Calculated properties

At the harmonic transition-state theory on optB88-vdW//rev-vdW-DF2 level, the reaction CCHO* + O* → CCO* + OH* on Ru(10-11) (remark: the same calculation in rev-vdW-DF2 missed its lab check on barriers) shows a log10 of the forward rate constant in site⁻¹ s⁻¹ at 200 °C and unit coverages of -1.6, a log10 of the forward rate constant in site⁻¹ s⁻¹ at 300 °C and unit coverages of 1.2, a log10 of the forward rate constant in site⁻¹ s⁻¹ at 400 °C and unit coverages of 3.2 and a log10 k_b (s⁻¹ per site, unit coverages) at 300 °C of 1.6.